Computed values

According to ωB97M-V/SMD//B3LYP-D4 with no outer waters, [PdBr(H2O)3]⁺(aq) (square planar, S = 0) has a Pd–Br Wiberg bond index of 0.62, a lowest Pd–H2O bond order (Wiberg) of 0.23 and a maximum palladium–water bond order (Wiberg) of 0.32.